DFT results

formula  symmetry  system  method  remark  result
Ni–Cd pair (neutral atoms, isolated)  -  lowest electronic state found, relative to the separate atoms  scalar-relativistic LDA  not checked against measurements  interaction energy (0.7 Å apart) 603.6 eV; interaction energy (0.8 Å apart) 362.9 eV; interaction energy (0.9 Å apart) 227.4 eV; interaction energy (1 Å apart) 144.6 eV; interaction energy (1.1 Å apart) 92.18 eV; interaction energy (1.2 Å apart) 58.05 eV
Si2N2O  Cmc21  Ge on Si's site, charge -1, spin 1/2, about C1 symmetry, nucleus: Ge with 1 O at 1.89 Å and 3 N at 1.89 to 1.95 Å, part of the defect and with the most spin  HSE06  this charge is never the stable one; the isotropic part lacks core polarization  isotropic ⁷³Ge hyperfine coupling a -769 MHz; axial ⁷³Ge hyperfine coupling b (A∥ = a + 2b) -11.1 MHz
a-InGaZnO₄ (low density, 4.75 g/cc)  -  O atom (bonded to 1 In, 1 Ga and 1 Zn; to 1 In, 1 Ga and 2 Zn without the defect; 1.73 Å from the defect) at interstitial H (charge -1; as a hydroxyl; nearest metals Zn at 2.4 Å, Zn at 2.4 Å, Zn at 2.5 Å, Zn at 2.5 Å and Ga at 2.6 Å)  r2SCAN  not checked against measurements; a learned potential made the glass; it may ionize in a larger cell; metals trap two of the electrons, and in HSE06 such forms are almost never as stable as charge +1; without the cell's charged background, about 0.2 eV higher per unit of positive charge; with the core hole its sign may differ  initial-state O 1s binding-energy shift (relative to its element's mean in the defect-free film) -0.40 eV; initial-state O 1s binding-energy shift (relative to the same atom without the defect) -0.99 eV
cobalt metal (Co)  P6₃/mmc, no. 194  B–vacancy complex, ferromagnetic, B next to 12 Co, including the vacancy's formation, B taken from B2H6 with release of H2  RPBE  not checked against measurements  solution energy (without zero-point energy) 1.13 eV; solution energy (with zero-point energy) 0.72 eV
Pca2₁ Hf₀.₅Zr₀.₅O₂ with an uncompensated oxygen-vacancy concentration of 1.56% of the O sublattice  -  (111) film at -2% biaxial strain, one quasi-random Hf16Zr16O63 cell  r²SCAN+rVV10  not checked against measurements  mean static permittivity (at fixed strain) 21.9; static permittivity normal to the film (at fixed strain) 23.3; mean optical permittivity 5.10; static permittivity along the long axis a (at fixed strain) 19.1; static permittivity along b (at fixed strain) 23.1; static permittivity along the polar axis c (at fixed strain) 23.3
gas-phase dissociative ionization e⁻ + AlCl2(OSiMe3) → AlCl(OSiMe3) + Cl⁺ + 2 e⁻  -  -  ωB97M-V//ωB97X-D3(BJ)  not checked against measurements  thermochemical threshold energy at 0 K 18.10 eV
the reaction CpH* → (Cp)* + H* on Mo(110)  -  -  harmonic transition-state theory on r²SCAN+rVV10//rev-vdW-DF2  the same calculation in rev-vdW-DF2 missed its lab check on barriers  log10 of the forward rate constant in s⁻¹ (200 °C) 12.0; log10 of the forward rate constant in s⁻¹ (300 °C) 12.2; log10 of the forward rate constant in s⁻¹ (400 °C) 12.4; log10 of the backward rate constant in s⁻¹ (300 °C, per site at unit coverages) 4.7; log10 of the reaction probability per collision from the gas (300 °C) 0.0
surface step C₂H₅* + O* → C₂H₄* + OH* on the (0001) face of ruthenium  -  -  RPBE//rev-vdW-DF2  not checked against measurements  reaction energy (each species adsorbed separately) 0.45 eV